Calculations on LaPt₅ (P6/mmm, no. 191) with GGA-PBE (remark: doubtful: it includes the strain energy of another functional's geometry) yield a formation energy of -0.75 eV per atom.
With PET-OMat-S (machine-learned potential), we obtain for Co₃Cu₄Al₅ (Cmm2, no. 35) a formation energy of -0.03 eV per atom.
Calculations on In₃Ga₂Sb₅ (Cm, no. 8) with PET-MAD-S 1.6+D3(BJ) (machine-learned potential) yield a formation energy of -0.20 eV per atom.
Calculations on WSiC2 (P3m1) (P3m1 order with 25% unlike pairs) with PET-OMat-S (machine-learned potential) yield a formation energy of 0.21 eV per atom.
With GGA-PBEsol, we obtain for CaCNP (R3m, no. 160) a formation energy of -0.41 eV per atom.
With MACE-MPA-0 (machine-learned potential), we obtain for InGaSb2 (P3m1) a formation energy of -0.13 eV per atom.
Calculations on Na₆ZnSn₂ (C2/m, no. 12) with GGA-PBEsol yield a formation energy of -0.16 eV per atom.
With r2SCAN meta-GGA, we obtain for VTaC2 (P-6) (remark: doubtful: it includes the strain energy of another functional's geometry) a formation energy of -0.07 eV per atom.
Calculations on ZrNb₂MoN₄ (P-3m1, no. 164) with DFT-LDA (remark: doubtful: it includes the strain energy of another functional's geometry) yield a formation energy of -1.54 eV per atom.
With revTPSS, we obtain for InAlBi2 (Pmmm) (remark: doubtful: it includes the strain energy of another functional's geometry) a formation energy of 0.14 eV per atom.
Calculations on Au2ScGaSe4 (P-3m1) with SevenNet-0 (machine-learned potential) yield a formation energy of -0.71 eV per atom.
With PET-OMat-S (machine-learned potential), we obtain for Sn2Ge3Si3 (R3m) a formation energy of 0.11 eV per atom.
Calculations on Mn₃SiO₅ (C2/m, no. 12) with PBE+U yield a formation energy of -2.43 eV per atom.
With MACE-MPA-0 (machine-learned potential), we obtain for WMoS4 (P-6m2) (remark: doubtful: it includes the strain energy of another functional's geometry) a formation energy of -0.84 eV per atom.
With LAK, we obtain for ScCd2 (Fd-3m) (remark: doubtful: it includes the strain energy of another functional's geometry) a formation energy of -0.09 eV per atom.
With GGA-PBE, we obtain for LiInHf2O6 (Pmm2) (remark: doubtful: it includes the strain energy of another functional's geometry) a formation energy of -2.64 eV per atom.
Calculations on CaPbZr₂O₆ (Amm2, no. 38) with TPSS (remark: doubtful: it includes the strain energy of another functional's geometry) yield a formation energy of -2.93 eV per atom.
Calculations on AgSbZr₂O₆ (P4/mmm, no. 123) with GGA-PBE yield a formation energy of -2.08 eV per atom.
Calculations on TiNbO₄ (P2₁, no. 4) with GGA-PBE yield a formation energy of -2.78 eV per atom.
With r²SCAN+rVV10, we obtain for MoPtS₃Se (Pm, no. 6) (remark: doubtful: it includes the strain energy of another functional's geometry) a formation energy of -0.30 eV per atom.
With r²SCAN+D3(BJ), we obtain for phenacite-type Ge₃N₄ (remark: doubtful: it includes the strain energy of another functional's geometry) a formation energy of -0.21 eV per atom. When Ge3N4 (phase not stated) is measured, the formation enthalpy is -15.1 kcal/mol (298 K).
With GGA-PBE, we obtain for HfZr₃S₈ (R-3m, no. 166) a formation energy of -1.26 eV per atom.
Calculations on TaNb₂WGe₄ (R3m, no. 160) with PET-OMAD-S (machine-learned potential) yield a formation energy of 0.11 eV per atom.
Calculations on YAgO₂ (P6₃/mmc, no. 194) with MACE-MPA-0 (machine-learned potential) yield a formation energy of -2.40 eV per atom.
With r2SCAN meta-GGA, we obtain for In₃ScO₆ (R3, no. 146) (remark: doubtful: it includes the strain energy of another functional's geometry) a formation energy of -2.34 eV per atom.
With GGA-PBE, we obtain for FeNi2B3 (C2/m) a formation energy of -0.29 eV per atom.
With optB86b-vdW, we obtain for monoclinic ZrO₂ (P2₁/c, no. 14) (remark: doubtful: it includes the strain energy of another functional's geometry) a formation energy of -3.70 eV per atom. In experiments on it, the formation enthalpy is -1100 kJ/mol, or -3.8 eV/atom (monoclinic, 298 K).
Calculations on WIrO4 (P-6m2) with DFT-LDA (remark: doubtful: it includes the strain energy of another functional's geometry) yield a formation energy of -1.10 eV per atom.
Calculations on RbFeSe₂O₈ (P321, no. 150) with PBE+U yield a formation energy of -1.43 eV per atom.
Calculations on MoCoGe (P-62m, no. 189) with PET-OMat-S (machine-learned potential) yield a formation energy of -0.11 eV per atom.
With rVV10, we obtain for WPtSe₄ (P2/m, no. 10) a formation energy of -0.17 eV per atom.
Calculations on Cd₄S₂TeSe (Amm2, no. 38) with SevenNet-0 (machine-learned potential) yield a formation energy of -0.57 eV per atom.